| Formula | System | Theory | Remark | Segregation energy from a substitutional site in bulk IrAl (negative if bound) (most stable site) [eV] |
|---|---|---|---|---|
| Si_Al substitutional defect at the coincidence-site interface of IrAl(110) and Ta-terminated WC-structured TaN(0001) | one solute atom per 1.14 nm², matched at 9:16 surface cells, rotated by 5.9°, TaN strained by -0.4% and -4.2% | DFT-r2SCAN | not checked against measurements; an idealized interface, with no sites tried inside the TaN | -1.04 |